Relaxed structures from a DFT study of Ir on Al's site in Al4Sb3As (P-43m)

They can include metastable forms and reference structures, such as a clean host or a free molecule. Learned potentials proposed many of the starting structures, and made any amorphous part.

A periodic cell (Al23As6IrSb18), relaxed in r2SCAN+rVV10 with forces of up to 0.15 eV/Å left:
48
Lattice="-6.0351 -6.0351 6.0351 -6.0351 6.0351 6.0351 -6.0351 0 -12.0703" pbc="T T T"
Sb -9.08 -0.046 -8.996
Al -7.461 1.447 -7.53
Al -10.636 -1.514 -7.382
Sb -9.035 3.038 -6.057
As -12.069 0.008 -6.011
As -6.047 0.021 -6.05
Sb -9.07 -3.089 -5.848
Ir -10.699 -4.768 -4.747
Al -13.47 -1.498 -4.59
Al -7.44 -1.433 -4.564
Al -10.605 1.463 -4.576
Al -4.616 1.49 -4.608
Sb -11.91 -3.138 -3.136
Sb -3.069 0.012 -3.058
Sb -15.04 -0.041 -2.98
Sb -9.017 0.021 -3.018
Sb -12.081 3.038 -3.002
Al -10.563 -1.486 -1.491
Al -10.63 4.678 -1.511
Al -4.57 -1.435 -1.433
Al -13.51 1.445 -1.397
Al -7.47 1.479 -1.444
Sb -9.012 -3.005 0.024
As -12.018 -0.02 -0.036
As -6.031 0.014 0.004
As -0.171 -0.039 -0.047
Sb -9.057 3.079 -0.048
Al -13.533 -1.379 1.416
Al -10.595 1.466 1.416
Al -7.494 4.602 1.448
Al -1.514 -1.489 1.469
Al -7.448 -1.44 1.474
Al -4.592 1.431 1.483
Sb -12.095 -2.96 3.011
Sb -6.017 -3.043 3.045
Sb -9.039 0.013 3.013
Sb -15.096 0.194 2.961
Sb -12.02 3.028 3.024
Sb -6.053 3.022 3.019
Al -7.56 -4.577 4.545
Al -10.618 -1.429 4.594
Al -7.48 1.448 4.599
Al -13.461 1.481 4.615
Al -4.617 4.599 4.605
Sb -9.084 2.98 6.045
Sb -9.072 -3.021 6.051
As -12.063 0.002 6.055
Al -10.599 1.405 7.519

A periodic cell (Al23As6IrSb18, atomic moments summing to 1.2 μB), relaxed in r2SCAN+rVV10:
48
Lattice="-6.0351 -6.0351 6.0351 -6.0351 6.0351 6.0351 -6.0351 0 -12.0703" pbc="T T T"
Sb -9.06 -0.031 -9.007
Al -7.505 1.452 -7.456
Al -10.623 -1.506 -7.421
Sb -9.031 -3.133 -5.97
As -12.062 -0.015 -6.017
As -6.058 0.006 -6.024
Sb -9.066 3.041 -6.026
Ir -10.684 -4.621 -4.651
Al -13.478 -1.499 -4.577
Al -7.477 -1.469 -4.576
Al -10.617 1.453 -4.581
Al -4.609 1.465 -4.584
Sb -12.016 -3.113 -3.012
Sb -15.056 -0.028 -3.018
Sb -9.049 -0.01 -3.023
Sb -3.031 0.005 -3.032
Sb -12.065 3.04 -3.03
Al -13.482 1.436 -1.466
Al -7.482 1.455 -1.46
Al -10.652 4.663 -1.489
Al -10.601 -1.47 -1.449
Al -4.574 -1.443 -1.44
Sb -9.057 3.065 -0.051
Sb -9.038 -3.015 0.023
As -12.037 0.005 -0.021
As -6.033 0.007 -0.005
As -0.015 0.002 -0.021
Al -13.533 -1.386 1.416
Al -10.601 1.47 1.424
Al -7.487 4.591 1.441
Al -7.463 -1.439 1.46
Al -1.459 -1.435 1.451
Al -4.586 1.427 1.468
Sb -15.126 0.142 2.948
Sb -12.1 -2.976 3.007
Sb -6.026 -3.029 3.027
Sb -9.045 0.012 3.015
Sb -12.039 3.021 3.022
Sb -6.044 3.012 3.011
Al -7.503 -4.584 4.574
Al -10.618 -1.444 4.589
Al -7.473 1.442 4.602
Al -13.492 1.479 4.605
Sb -9.058 -3.027 6.043
As -12.068 0.001 6.037
Sb -9.051 3.011 6.047
Al -10.606 1.431 7.494
Al -10.63 -1.441 10.613

A periodic cell (Al23As6IrSb18, charge +2), relaxed in r2SCAN+rVV10:
48
Lattice="-6.0351 -6.0351 6.0351 -6.0351 6.0351 6.0351 -6.0351 0 -12.0703" pbc="T T T"
Sb -9.051 -0.038 -9.02
Al -7.46 1.385 -7.481
Sb -9.019 3.003 -6.06
Sb -9.092 -3.105 -5.965
As -6.033 -0.017 -6.017
Ir -10.658 -4.666 -4.66
Al -10.609 1.452 -4.593
Al -4.607 1.46 -4.566
Al -13.537 4.556 -4.553
Al -7.465 -1.454 -4.539
Sb -11.972 -3.118 -3.109
Sb -15.043 -0.045 -3.035
Sb -9.038 0.011 -3.027
Sb -3.016 0.001 -3.02
Sb -12.07 3.014 -3.004
Al -16.613 -1.475 -1.472
Al -13.501 1.391 -1.455
Al -10.544 -1.453 -1.45
Al -4.578 -1.444 -1.444
Al -7.46 1.456 -1.44
Al -10.661 4.606 -1.45
Sb -9.044 -3.043 0.015
As -12.037 -0.021 -0.03
As -6.025 -0.005 -0.006
Sb -9.033 3.054 -0.031
Al -13.502 -1.433 1.388
Al -7.457 -1.446 1.446
Al -10.588 1.443 1.406
Al -7.474 4.609 1.443
Al -4.584 1.427 1.464
Sb -15.141 0.086 2.939
Sb -12.091 -2.983 3.02
Sb -6.012 -3.043 3.004
Sb -9.039 -0.001 3
Sb -12.029 2.996 3.004
Sb -6.041 3.021 3.004
Al -7.499 -4.554 4.564
Al -4.638 -1.469 4.615
Al -10.607 -1.44 4.579
Al -13.468 1.486 4.613
Al -7.484 1.457 4.57
Sb -9.058 -3.03 6.04
As -12.06 -0.01 6.025
As -6.027 0.022 6.024
Sb -9.045 3.012 6.029
As -6.031 6.023 6.022
Al -7.436 -1.465 7.418
Al -10.594 1.422 7.472

A periodic cell (Al23As6IrSb18, charge -2, atomic moments summing to 1.2 μB), relaxed in r2SCAN+rVV10 with forces of up to 0.12 eV/Å left:
48
Lattice="-6.0351 -6.0351 6.0351 -6.0351 6.0351 6.0351 -6.0351 0 -12.0703" pbc="T T T"
Sb -9.039 0.001 -9.039
Al -7.447 1.517 -7.53
Al -10.566 -1.472 -7.424
As -6.048 0.023 -6.062
As -12.059 0.002 -6.023
Sb -9.044 3.046 -6.034
Sb -9.128 -3.098 -5.907
Ir -10.7 -4.762 -4.686
Al -7.499 -1.454 -4.638
Al -10.613 1.474 -4.581
Al -4.601 1.46 -4.626
Al -13.457 -1.478 -4.534
Sb -11.933 -3.104 -3.106
Sb -3.046 0.004 -3.059
Sb -6.052 -3.006 -3.01
Sb -15.05 -0.006 -2.985
Sb -9.046 -0.002 -3.021
Sb -12.068 3.045 -3.01
Al -10.662 -1.455 -1.472
Al -4.577 -1.458 -1.457
Al -7.484 1.453 -1.458
Al -10.59 4.651 -1.487
Al -13.536 1.511 -1.394
As -0.086 -0.028 -0.078
Sb -9.041 -2.996 -0.008
As -12.071 0.017 0.009
As -6.029 -0.002 -0.01
Sb -9.064 3.021 -0.009
Al -1.441 -1.433 1.428
Al -4.568 1.429 1.441
Al -7.469 -1.45 1.458
Al -13.555 -1.383 1.486
Al -10.631 1.458 1.46
Al -7.482 4.567 1.451
Sb -12.071 -3.004 3.009
Sb -6.015 -3.008 3.04
Sb -9.048 0.005 3.028
Sb -15.111 0.13 2.998
Sb -6.019 2.995 3.005
Al -7.505 -4.601 4.557
Al -10.614 -1.457 4.606
Al -13.501 1.421 4.613
Al -7.47 1.45 4.604
Al -4.609 4.605 4.598
Sb -9.029 -3.016 6.045
As -12.049 -0.01 6.074
Sb -9.068 2.998 6.052
Al -10.603 1.423 7.526

A periodic cell (Al23As6IrSb18, charge -4), relaxed in r2SCAN+rVV10 with forces of up to 0.11 eV/Å left:
48
Lattice="-6.0351 -6.0351 6.0351 -6.0351 6.0351 6.0351 -6.0351 0 -12.0703" pbc="T T T"
Sb -8.988 0.041 -9.091
Al -10.523 -1.414 -7.465
Al -7.432 1.559 -7.534
As -6.033 0.047 -6.072
As -12.008 -5.998 -6.02
As -12.062 0.01 -6.028
Sb -9.056 3.04 -6.02
Sb -9.171 -3.059 -5.938
Al -7.514 -1.441 -4.692
Ir -10.707 -4.61 -4.626
Al -4.586 1.448 -4.614
Al -10.632 1.492 -4.574
Al -13.445 4.627 -4.647
Al -13.479 -1.428 -4.501
Sb -11.98 -3.033 -3.077
Sb -6.108 -2.999 -3.001
Sb -15.09 0.032 -2.966
Sb -9.07 -0.024 -3.021
Sb -3.016 0.007 -3.034
Sb -12.074 3.047 -2.996
Sb -6.04 3.004 -3.011
Al -4.579 -1.481 -1.466
Al -7.501 1.42 -1.452
Al -10.572 4.645 -1.475
Al -10.736 -1.414 -1.433
Al -13.574 1.558 -1.367
Sb -9.063 -2.993 -0.026
As -6.028 -0.021 -0.012
Sb -9.079 2.979 0.015
As -12.126 0.054 0.06
Al -4.557 1.434 1.415
Al -7.491 -1.46 1.457
Al -13.593 -1.385 1.537
Al -10.669 1.466 1.498
Al -7.492 4.53 1.463
Sb -9.073 -0.005 3.039
Sb -15.196 0.121 2.962
Sb -6.008 2.974 3.005
Sb -6.024 -2.981 3.057
Al -7.422 -4.631 4.63
Al -10.623 -1.481 4.624
Al -13.563 1.361 4.583
Al -7.479 1.448 4.61
Al -4.627 4.605 4.621
Sb -9.002 -3.009 6.051
As -12.069 -0.034 6.083
Sb -9.075 2.99 6.07
Al -10.647 1.43 7.533

A periodic cell (Al23As6IrSb18, charge -3, atomic moments summing to 0.6 μB), relaxed in r2SCAN+rVV10:
48
Lattice="-6.0351 -6.0351 6.0351 -6.0351 6.0351 6.0351 -6.0351 0 -12.0703" pbc="T T T"
Sb -9.019 0.01 -9.048
Al -7.463 1.534 -7.497
Al -10.536 -1.473 -7.43
As -6.035 0.039 -6.056
As -12.054 -0.013 -6.019
Sb -9.06 3.05 -6.012
Sb -9.101 -3.106 -5.925
Ir -10.769 -4.592 -4.668
Al -7.493 -1.453 -4.664
Al -10.623 1.479 -4.579
Al -4.583 1.461 -4.612
Al -13.469 -1.469 -4.508
Sb -11.989 -3.055 -3.016
Sb -6.064 -2.997 -3.001
Sb -15.065 0.015 -2.982
Sb -9.059 -0.022 -3.028
Sb -3.014 0.009 -3.038
Sb -12.06 3.054 -3.02
Al -4.566 -1.467 -1.459
Al -7.496 1.438 -1.465
Al -10.589 4.681 -1.509
Al -10.687 -1.426 -1.428
Al -13.526 1.536 -1.402
Sb -9.036 -2.996 -0.013
As -12.085 0.05 0.037
As -6.028 -0.009 -0.017
Sb -9.075 3.026 -0.024
Al -1.413 -1.411 1.408
Al -4.562 1.421 1.43
Al -7.484 4.547 1.45
Al -7.471 -1.453 1.461
Al -13.574 -1.364 1.505
Al -10.639 1.481 1.471
Sb -15.19 0.168 2.916
Sb -12.078 -3.009 3.011
Sb -6.017 -3.003 3.049
Sb -9.055 0.005 3.03
Sb -6.015 2.975 2.997
Al -7.443 -4.629 4.61
Al -10.614 -1.471 4.61
Al -13.543 1.389 4.57
Al -7.466 1.439 4.612
Al -4.61 4.596 4.592
Sb -9.012 -3.022 6.047
As -12.067 -0.019 6.059
Sb -9.063 2.991 6.062
Al -10.625 1.424 7.518
As -12.05 -0.018 12.047

A periodic cell (Al23As6IrSb18, charge -1, atomic moments summing to 0.6 μB), relaxed in r2SCAN+rVV10 with forces of up to 0.12 eV/Å left:
48
Lattice="-6.0351 -6.0351 6.0351 -6.0351 6.0351 6.0351 -6.0351 0 -12.0703" pbc="T T T"
Sb -9.069 -0.032 -8.993
Al -7.495 1.495 -7.489
Al -10.601 -1.528 -7.386
As -12.063 -0.02 -6.005
As -6.074 0.016 -6.046
Sb -9.069 3.065 -6.024
Sb -9.065 -3.164 -5.904
Ir -10.696 -4.767 -4.699
Al -7.481 -1.478 -4.601
Al -10.613 1.462 -4.578
Al -4.62 1.472 -4.619
Al -13.457 -1.525 -4.544
Sb -11.95 -3.163 -3.066
Sb -3.064 0.006 -3.066
Sb -15.033 -0.031 -2.992
Sb -9.041 -0.012 -3.025
Sb -12.062 3.062 -3.031
Al -10.622 -1.492 -1.478
Al -7.484 1.461 -1.466
Al -10.624 4.704 -1.516
Al -4.568 -1.445 -1.443
Al -13.487 1.474 -1.435
As -0.117 -0.004 -0.091
Sb -9.064 3.07 -0.058
Sb -9.026 -2.999 0.02
As -12.029 0.006 -0.025
As -6.032 0.008 -0.008
Al -13.544 -1.354 1.44
Al -1.471 -1.422 1.441
Al -10.602 1.473 1.425
Al -7.49 4.581 1.445
Al -7.457 -1.438 1.468
Al -4.585 1.42 1.469
Sb -12.095 -2.974 2.999
Sb -6.018 -3.026 3.038
Sb -9.041 0.016 3.022
Sb -15.075 0.21 2.982
Sb -12.039 3.028 3.027
Sb -6.039 3.006 3.013
Al -7.548 -4.582 4.536
Al -10.618 -1.445 4.596
Al -7.467 1.442 4.614
Al -13.458 1.472 4.638
Sb -9.058 -3.024 6.049
As -12.046 -0.005 6.07
Sb -9.061 3.001 6.057
Al -10.588 1.418 7.525
Al -10.656 -1.417 10.625

A periodic cell (Al23As6IrSb18, charge -1, atomic moments summing to 1.8 μB), relaxed in r2SCAN+rVV10:
48
Lattice="-6.0351 -6.0351 6.0351 -6.0351 6.0351 6.0351 -6.0351 0 -12.0703" pbc="T T T"
Sb -9.038 0 -9.052
Al -10.598 -1.448 -7.462
Al -7.46 1.472 -7.502
Al -10.627 4.591 -7.469
Sb -9.09 -3.052 -5.992
As -12.067 0.007 -6.033
As -6.034 0.007 -6.043
Sb -9.043 3.02 -6.036
Ir -10.653 -4.619 -4.626
Al -13.491 -1.451 -4.565
Al -7.492 -1.45 -4.61
Al -10.619 1.461 -4.585
Al -4.589 1.451 -4.598
Al -13.503 4.592 -4.595
Sb -12.014 -3.054 -3.061
Sb -6.044 -3.014 -3.015
Sb -15.081 -0.003 -3.005
Sb -9.05 0 -3.019
Sb -3.015 0.006 -3.025
Sb -12.069 3.023 -3.009
Al -4.58 -1.455 -1.453
Al -10.637 -1.448 -1.456
Al -10.611 4.61 -1.463
Al -7.48 1.447 -1.45
Al -13.53 1.47 -1.427
Sb -9.048 -3.014 -0.007
As -18.094 0.004 0.007
As -12.074 0.006 0.003
As -6.028 -0.003 -0.003
Sb -9.057 3.016 -0.003
Al -7.476 -1.453 1.45
Al -4.573 1.443 1.444
Al -7.483 4.579 1.448
Al -13.534 -1.424 1.46
Al -10.629 1.45 1.451
Sb -12.072 -3.014 3.014
Sb -6.029 -3.012 3.031
Sb -15.131 0.048 2.977
Sb -9.051 0 3.019
Sb -6.027 3.011 3.011
Al -7.468 -4.601 4.599
Al -10.618 -1.455 4.594
Al -13.528 1.428 4.578
Al -7.479 1.451 4.591
Sb -9.038 -3.014 6.038
As -12.069 -0.004 6.042
Sb -9.057 3.01 6.046
Al -10.624 1.44 7.498

A periodic cell (Al23As6IrSb18, charge +1, atomic moments summing to 0.6 μB), relaxed in r2SCAN+rVV10 with forces of up to 0.11 eV/Å left:
48
Lattice="-6.0351 -6.0351 6.0351 -6.0351 6.0351 6.0351 -6.0351 0 -12.0703" pbc="T T T"
Sb -9.074 -0.035 -9.002
Al -7.469 1.426 -7.498
Al -10.669 -1.478 -7.413
Sb -9.036 3.029 -6.052
As -12.077 0.026 -6.018
As -6.042 0.018 -6.027
Sb -9.079 -3.072 -5.905
Ir -10.678 -4.69 -4.692
Al -13.484 -1.47 -4.613
Al -10.615 1.466 -4.577
Al -4.611 1.488 -4.579
Al -7.451 -1.426 -4.544
Sb -11.948 -3.102 -3.101
Sb -15.056 -0.029 -3.001
Sb -9.031 0.03 -3.017
Sb -3.047 0.014 -3.029
Sb -12.085 3.032 -2.995
Al -10.556 -1.454 -1.461
Al -10.656 4.647 -1.472
Al -4.583 -1.429 -1.43
Al -13.512 1.424 -1.419
Al -7.469 1.478 -1.436
Sb -9.031 -3.012 0.024
As -12.03 -0.007 -0.024
As -6.033 0.017 0.008
As -0.083 -0.019 -0.012
Sb -9.047 3.079 -0.037
Al -13.522 -1.399 1.402
Al -10.591 1.469 1.417
Al -1.5 -1.478 1.482
Al -7.457 -1.434 1.465
Al -4.596 1.443 1.485
Al -7.491 4.617 1.45
Sb -12.1 -2.96 3.021
Sb -6.027 -3.034 3.035
Sb -9.043 0.014 3.011
Sb -15.124 0.14 2.961
Sb -12.028 3.024 3.017
Sb -6.059 3.032 3.02
Al -7.535 -4.563 4.569
Al -10.619 -1.424 4.591
Al -13.473 1.496 4.614
Al -7.492 1.461 4.592
Al -4.589 4.586 4.589
As -12.07 0.008 6.042
Sb -9.074 3.007 6.043
Sb -9.073 -3.016 6.05
Al -10.61 1.428 7.5

A periodic cell (Al47As12IrSb36, charge +2), relaxed in r2SCAN+rVV10:
96
Lattice="6.0351 12.0703 6.0351 6.0351 6.0351 -12.0703 -6.0351 12.0703 -6.0351" pbc="T T T"
Al 1.391 16.678 -13.534
Sb 3.006 15.122 -12.101
Sb 3.009 21.11 -12.055
As -0.005 18.09 -12.043
Al 4.613 10.604 -10.668
Al 1.447 13.503 -10.631
Al -1.461 16.633 -10.609
Al 4.582 16.663 -10.627
Al 1.442 19.543 -10.603
Al 4.599 22.693 -10.612
Sb 6.129 8.971 -9.113
Sb 3.047 12.045 -9.062
Sb 6.031 15.09 -9.058
Sb 6.034 21.11 -9.051
Sb 3.017 24.132 -9.055
Sb 6.032 27.137 -9.058
Sb -0.01 15.071 -9.027
Sb 3.015 18.094 -9.047
Sb 0 21.115 -9.048
Al 4.606 7.419 -7.486
Al 1.465 10.597 -7.498
Al 7.521 10.638 -7.462
Al -1.446 13.457 -7.467
Al 4.591 13.517 -7.492
Al 1.451 16.647 -7.479
Al 7.474 16.666 -7.48
Al 4.581 19.549 -7.48
Al 1.443 22.689 -7.48
Al 7.477 22.691 -7.486
Al 4.585 25.574 -7.476
Sb 3.05 9.034 -6.05
As 0.032 12.054 -6.044
As 6.028 12.062 -6.044
Sb 3.025 15.079 -6.039
Sb 9.047 15.083 -6.048
As -0.003 18.099 -6.045
As 6.029 18.103 -6.035
Sb 3.014 21.121 -6.037
Sb 9.046 21.111 -6.038
As 6.036 24.13 -6.036
Sb 3.02 27.152 -6.041
Sb -3.072 15.01 -5.946
Ir -4.662 13.481 -4.669
Al 1.444 7.468 -4.592
Al -1.461 10.643 -4.647
Al 4.596 10.611 -4.588
Al 1.471 13.506 -4.596
Al 7.483 13.51 -4.586
Al 10.606 16.634 -4.557
Al -1.42 16.675 -4.552
Al 4.59 16.654 -4.593
Al 1.452 19.547 -4.587
Al 7.468 19.55 -4.594
Al 4.589 22.684 -4.59
Sb -3.122 12.189 -3.124
Sb 3.014 6.012 -2.992
Sb -0.026 9.085 -3.034
Sb 3.027 12.057 -3.023
Sb 0.019 15.074 -3.028
Sb 6.033 15.084 -3.022
Sb 3.017 18.097 -3.019
Sb 9.041 18.102 -3.026
Sb -0.011 21.119 -3.022
Sb 6.032 21.116 -3.016
Sb 3.01 24.138 -3.027
Al -1.458 7.491 -1.462
Al 1.447 10.626 -1.457
Al 4.591 13.512 -1.454
Al 4.595 19.54 -1.45
Al 1.478 22.671 -1.462
Al 1.408 4.57 -1.426
Al 4.582 7.483 -1.446
Al -1.435 13.558 -1.438
Al 7.479 16.648 -1.447
Al 1.46 16.657 -1.437
Al -1.439 19.551 -1.44
As -0.005 6.053 -0.009
Sb 3.014 9.055 -0.006
As -0.013 12.058 -0.016
As 6.036 12.068 -0.006
Sb 3.022 15.076 -0.001
As -0.005 18.091 -0.006
As 6.035 18.095 0
Sb 3.012 21.102 -0.003
As 0.001 24.123 0.002
Al 1.44 7.5 1.438
Al 4.591 10.63 1.439
Al 1.44 13.52 1.438
Al 7.479 13.515 1.433
Al 4.586 16.657 1.444
Al 1.445 19.533 1.445
Sb 3.007 6.042 3.004
Sb 3.011 12.056 3.01
Sb 6.035 15.076 3.011
Sb 3.017 18.095 3.017
Al 4.575 13.531 4.574

A periodic cell (Al47As12IrSb36, charge -2, atomic moments summing to 1.2 μB), relaxed in r2SCAN+rVV10:
96
Lattice="6.0351 12.0703 6.0351 6.0351 6.0351 -12.0703 -6.0351 12.0703 -6.0351" pbc="T T T"
Sb 0.005 15.125 -15.099
Al 1.489 16.722 -13.563
Sb 3.032 9.056 -12.068
As 0 12.081 -12.076
Sb 3.01 15.095 -12.086
As 0.003 18.111 -12.085
Sb 3.026 21.134 -12.088
Al 4.648 10.569 -10.58
Al 1.458 13.521 -10.622
Al 4.592 16.649 -10.632
Al -1.434 16.67 -10.63
Al 1.454 19.564 -10.647
Al 4.58 22.698 -10.628
Sb 3.034 6.04 -9.057
Sb 6.169 8.949 -9.143
Sb 0.001 9.058 -9.055
Sb 3.025 12.05 -9.057
Sb -0.01 15.076 -9.055
Sb 6.029 15.071 -9.052
Sb 3.024 18.107 -9.066
Sb 6.042 21.128 -9.056
Sb -3.02 12.076 -9.035
Sb 3.018 24.151 -9.049
Al 4.64 7.526 -7.532
Al 1.443 10.634 -7.473
Al 7.435 10.592 -7.516
Al 4.576 13.508 -7.48
Al 7.482 16.648 -7.491
Al 1.446 16.657 -7.504
Al 4.59 19.557 -7.492
Al 1.448 22.696 -7.486
Al 7.492 22.695 -7.474
Al 4.601 25.618 -7.497
Al -1.493 13.562 -7.432
As 0.008 18.094 -6.053
Sb 3.017 3.023 -6.035
As -0.005 6.045 -6.037
Sb 3.018 9.041 -6.048
Sb -3.027 9.09 -6.032
As -0.012 12.075 -6.035
As 6.019 12.057 -6.03
Sb 3.011 15.089 -6.036
Sb 9.032 15.063 -6.032
As 6.038 18.104 -6.039
Sb 3.027 21.127 -6.034
Sb -3.103 14.988 -5.903
Ir -4.682 13.344 -4.687
Al 1.452 7.485 -4.58
Al 4.568 10.621 -4.592
Al 1.426 13.528 -4.584
Al 7.461 13.509 -4.596
Al -1.475 16.629 -4.637
Al 4.586 16.661 -4.589
Al 10.618 16.677 -4.635
Al 1.443 19.546 -4.611
Al 7.494 19.558 -4.591
Al 4.583 22.716 -4.58
Al -1.489 10.686 -4.547
Sb -3.057 12.204 -3.059
Sb 0.005 3.02 -3.004
Sb -3.019 6.044 -3.02
Sb 3.016 6.014 -3.012
Sb -0.013 9.058 -3.028
Sb 6.036 9.054 -3.025
Sb 3.006 12.072 -3.014
Sb -0.015 15.099 -3.011
Sb 6.037 15.09 -3.011
Sb -3.014 18.078 -3.016
Sb 3.022 18.116 -3.018
Sb 0.006 21.099 -3.039
Al 4.593 7.473 -1.461
Al -1.448 13.487 -1.45
Al 1.444 16.663 -1.457
Al 7.491 16.679 -1.455
Al -1.462 19.552 -1.464
Al 1.402 22.713 -1.452
Al 1.493 4.534 -1.389
Al -1.437 7.48 -1.439
Al 1.44 10.614 -1.446
Al 4.58 13.522 -1.447
Al 4.575 19.582 -1.436
As 0.003 6.015 0.002
Sb 3.02 9.036 -0.008
As 0.009 12.063 0.006
As 6.033 12.069 0.001
Sb 3.016 15.094 0.006
As 0.001 18.114 0
Al 1.452 7.461 1.45
Al 4.581 10.613 1.446
Al 1.439 13.508 1.437
Al 1.446 19.579 1.444
Al 7.482 13.523 1.457
Al 4.598 16.659 1.456
Sb 2.991 12.065 2.99
Al 4.561 13.502 4.559
As 5.948 12.045 5.948

A periodic cell (Al47As12IrSb36), relaxed in r2SCAN+rVV10 with forces of up to 0.11 eV/Å left:
96
Lattice="6.0351 12.0703 6.0351 6.0351 6.0351 -12.0703 -6.0351 12.0703 -6.0351" pbc="T T T"
Sb 2.981 18.317 -15.12
Sb 3.021 24.138 -15.076
Al 1.43 16.73 -13.572
Al 4.57 13.522 -13.517
Al 4.62 19.583 -13.481
Al 4.575 25.592 -13.51
As -0.022 12.088 -12.063
As 6.023 12.072 -12.066
Sb 2.987 15.123 -12.1
As -0.013 18.102 -12.056
As 6.029 18.094 -12.064
As 6.028 24.15 -12.058
Sb 3.031 21.135 -12.042
Al 4.631 10.557 -10.643
Al 1.441 13.52 -10.617
Al 7.48 13.506 -10.612
Al -1.465 16.651 -10.606
Al 4.567 16.659 -10.624
Al 1.444 19.557 -10.621
Al 7.453 19.56 -10.632
Al 4.583 22.713 -10.597
Al 7.467 25.606 -10.614
Sb 6.194 8.95 -9.141
Sb 3.046 12.034 -9.07
Sb 6.007 15.074 -9.064
Sb 8.994 18.082 -9.092
Sb 6.015 27.19 -9.067
Sb -0.037 15.07 -9.012
Sb 3.002 18.103 -9.046
Sb 6.024 21.129 -9.04
Sb 9.032 24.148 -9.048
Sb 3.004 24.155 -9.037
Al 4.624 7.453 -7.531
Al 1.45 10.614 -7.483
Al 7.499 10.594 -7.49
Al 4.58 13.501 -7.482
Al 1.44 16.647 -7.474
Al 7.447 16.648 -7.491
Al 10.532 19.548 -7.54
Al 4.571 19.555 -7.477
Al 1.437 22.693 -7.475
Al 7.462 22.708 -7.469
Al 4.576 25.618 -7.481
Al -1.501 13.496 -7.421
Sb 3.041 9.028 -6.059
As 11.923 18.072 -6.123
As -0.017 6.046 -6.026
Sb -3.05 9.087 -6.024
As 6.019 12.037 -6.046
As 0.007 12.067 -6.028
Sb 3.014 15.077 -6.031
Sb 8.999 15.061 -6.048
As -0.005 18.092 -6.03
As 6.017 18.102 -6.031
Sb 3.007 21.126 -6.028
Sb 9.025 21.119 -6.039
Sb -3.089 14.999 -5.837
Ir -4.708 13.344 -4.712
Al 1.442 7.476 -4.574
Al 4.581 10.604 -4.586
Al -1.501 10.689 -4.586
Al 1.443 13.522 -4.573
Al 7.454 13.493 -4.591
Al -1.439 16.649 -4.555
Al 10.555 16.637 -4.609
Al 4.577 16.655 -4.578
Al 1.439 19.548 -4.584
Al 7.459 19.553 -4.583
Al 4.569 22.704 -4.578
Sb 2.986 5.993 -2.964
Sb 6.026 9.041 -3.007
Sb -0.037 9.08 -3.026
Sb 3.015 12.063 -3.019
Sb 0.03 15.107 -2.988
Sb 6.027 15.081 -3.016
Sb 3.021 18.122 -3.008
Sb 9.027 18.098 -3.021
Sb -0.023 21.11 -3.031
Sb 6.019 21.132 -3.012
Sb 2.993 24.141 -3.004
Al 1.439 10.621 -1.45
Al 1.402 22.693 -1.46
Al 1.42 4.514 -1.37
Al 4.578 7.467 -1.438
Al 4.577 13.518 -1.444
Al 1.465 16.681 -1.425
Al 7.461 16.661 -1.44
Al 4.569 19.582 -1.428
Sb 3 9.04 -0.007
As 6.021 12.068 0.005
Sb 3.017 15.09 0.015
Sb 9.031 15.095 0.01
Al 4.568 10.614 1.439
Al 7.464 13.517 1.456
Al 4.58 16.667 1.462
Sb 6.013 15.08 3.028

A periodic cell (Al47As12IrSb36, charge +2), relaxed in r2SCAN+rVV10:
96
Lattice="6.0351 12.0703 6.0351 6.0351 6.0351 -12.0703 -6.0351 12.0703 -6.0351" pbc="T T T"
Al 1.396 16.675 -13.528
Sb 3.011 15.116 -12.091
Sb 3.007 21.11 -12.052
As -0.008 18.093 -12.046
Al 4.61 10.61 -10.675
Al 1.445 13.509 -10.632
Al -1.468 16.633 -10.611
Al 4.581 16.664 -10.623
Al 1.442 19.54 -10.6
Al 4.595 22.694 -10.609
Sb 6.138 8.979 -9.13
Sb 3.052 12.052 -9.065
Sb 6.032 15.094 -9.059
Sb 6.031 21.111 -9.052
Sb 3.011 24.132 -9.054
Sb 6.03 27.141 -9.061
Sb -0.014 15.077 -9.025
Sb 3.015 18.099 -9.046
Sb 0 21.115 -9.047
Al 4.611 7.428 -7.493
Al 1.463 10.597 -7.506
Al 7.526 10.639 -7.462
Al -1.452 13.465 -7.462
Al 4.597 13.52 -7.489
Al 1.454 16.648 -7.475
Al 7.472 16.664 -7.482
Al 4.583 19.548 -7.479
Al 1.447 22.685 -7.479
Al 7.475 22.689 -7.487
Al 4.584 25.572 -7.478
Sb 3.051 9.04 -6.054
Sb 9.043 15.081 -6.054
As 0.029 12.057 -6.047
As 6.032 12.06 -6.046
Sb 3.026 15.081 -6.039
As -0.006 18.096 -6.04
As 6.029 18.101 -6.035
Sb 3.013 21.115 -6.037
Sb 9.039 21.113 -6.035
As 6.035 24.132 -6.035
Sb 3.014 27.147 -6.042
Sb -3.086 15.013 -5.93
Ir -4.653 13.442 -4.656
Al 1.443 7.473 -4.594
Al -1.452 10.638 -4.642
Al 4.598 10.612 -4.584
Al 1.474 13.504 -4.597
Al 7.487 13.51 -4.585
Al 4.592 16.65 -4.591
Al 10.602 16.633 -4.565
Al 1.453 19.546 -4.583
Al 7.47 19.544 -4.59
Al 4.589 22.68 -4.593
Al -1.421 16.676 -4.546
Sb -3.089 12.166 -3.095
Sb 3.008 6.017 -2.984
Sb -0.016 9.076 -3.025
Sb 3.028 12.064 -3.023
Sb 0.024 15.074 -3.031
Sb 6.034 15.081 -3.024
Sb 3.019 18.096 -3.024
Sb 9.043 18.099 -3.024
Sb -0.017 21.117 -3.029
Sb 6.029 21.112 -3.021
Sb 3.013 24.136 -3.028
Al -1.468 7.486 -1.47
Al 1.451 10.629 -1.458
Al 4.593 13.513 -1.453
Al 4.593 19.537 -1.452
Al 1.472 22.67 -1.468
Al 1.401 4.573 -1.424
Al 4.585 7.485 -1.44
Al -1.426 13.563 -1.43
Al 7.478 16.644 -1.448
Al 1.462 16.66 -1.441
Al -1.435 19.553 -1.436
As -0.004 6.061 -0.007
Sb 3.014 9.058 -0.007
As -0.01 12.059 -0.013
As 6.037 12.066 -0.007
Sb 3.019 15.076 -0.006
As -0.004 18.088 -0.005
As 6.037 18.096 -0.001
Sb 3.011 21.107 -0.005
Al 1.445 7.504 1.443
Al 4.589 10.629 1.436
Al 1.44 13.525 1.44
Al 7.48 13.509 1.435
Al 4.584 16.654 1.439
Al 1.445 19.535 1.444
Sb 3.011 6.049 3.008
Sb 3.006 12.054 3.005
Sb 6.037 15.079 3.005
Sb 3.011 18.089 3.01
Al 4.561 13.542 4.561
As 6.019 12.059 6.019
